compound & space group & case & method & remark & result \\
\hline
Al7BN8 & Cm & Au on B's site, an ordered alloy & DD-RSH-CAM & - & nearest-neighbour distance d$_{NN}$ of Au (neighbour: N), charge -1 2.17 Å; distance of the Au atom from the lattice site, charge -1 0.15 Å; nearest-neighbour distance d$_{NN}$ of Au (neighbour: N), charge -2 2.26 Å; distance of the Au atom from the lattice site, charge -2 0.12 Å \\
InAl7N8 & Cm & interstitial Au, an ordered alloy & r²SCAN & this charge state isn't settled & nearest-neighbour distance d$_{NN}$ of Au (neighbour: N), charge 0 2.09 Å \\